{"formula": "Ho3AlC", "sg": "Pm-3m", "xc": "r²SCAN + spin-orbit coupling", "remark": "The undoped crystal's own electrons and holes change the coefficient by 10 μV/K or more up to 10²⁰ per cm³ at 300 K, up to 10²¹ at 600 K and up to 10²¹ at 900 K, and the second set's often at heavier doping and lower temperature too. Those values, of which some even have their sign reversed, hang on the overlap, and on giving electrons and holes the same relaxation time. r2SCAN can close a real gap. In the DFT code and without spin-orbit coupling, HSE06 gives these bands no gap", "electrical conductivity per relaxation time σ/τ of the undoped material at 300 K [×10¹⁸ per Ω m s]": 13, "electrical conductivity per relaxation time σ/τ of the undoped material at 600 K [×10¹⁸ per Ω m s]": 18, "electrical conductivity per relaxation time σ/τ of the undoped material at 900 K [×10¹⁸ per Ω m s]": 24}
{"formula": "rhodium uranium oxide (Rh₂UO₆)", "sg": "P4₂/mnm", "xc": "r²SCAN + spin-orbit coupling", "remark": "The undoped crystal's own electrons and holes change the coefficient by 10 μV/K or more up to 10¹⁹ per cm³ at 600 K and up to 10²⁰ at 900 K, and the second set's often at heavier doping and lower temperature too. Those values hang on the gap, and on giving electrons and holes the same relaxation time. r2SCAN usually makes a gap too narrow. HSE06 gives these bands a gap of 1.95 eV", "intrinsic electrical conductivity in the a direction divided by the relaxation time at 300 K [×10¹⁸ per Ω m s]": 0.00069, "intrinsic electrical conductivity in the a direction divided by the relaxation time at 600 K [×10¹⁸ per Ω m s]": 0.18, "intrinsic electrical conductivity in the a direction divided by the relaxation time at 900 K [×10¹⁸ per Ω m s]": 1.2, "intrinsic c-axis conductivity per unit relaxation time (σc/τ) at T = 300 K [×10¹⁸ per Ω m s]": 0.00079, "intrinsic c-axis conductivity per unit relaxation time (σc/τ) at T = 600 K [×10¹⁸ per Ω m s]": 0.21, "intrinsic c-axis conductivity per unit relaxation time (σc/τ) at T = 900 K [×10¹⁸ per Ω m s]": 1.3}